First-principles data

According to PBEsol on HSE06 geometries, Cd incorporated on the Si sublattice in α-quartz O2Si (defect charge -1, electron spin 1/2, point symmetry ~C1) has a net spin magnetization summed over all Cd sites of 0.01 electrons, a net spin magnetization summed over all O sites of 0.99 electrons and a net spin magnetization summed over all Si sites of 0.00 electrons.
According to HSE06 hybrid DFT, Cd incorporated on the Hf sublattice in baddeleyite-type HfO2 (defect charge -1, electron spin 1/2, point symmetry ~C1) (remark: this charge is never the stable one) has a net spin magnetization summed over all Cd sites of 0.02 electrons, a net spin magnetization summed over all Hf sites of -0.03 electrons and a net spin magnetization summed over all O sites of 1.01 electrons.
At the DD-PBE0 on HSE06 geometries level, Cd on Ga's site next to interstitial F in wurtzite GaN [P63mc] (charge -1, spin 1/2, about C1 symmetry) shows a net spin magnetization summed over all Cd sites of 0.02 electrons, a net spin magnetization summed over all F sites of 0.05 electrons, a net spin magnetization summed over all Ga sites of -0.01 electrons and a net spin magnetization summed over all N sites of 0.94 electrons.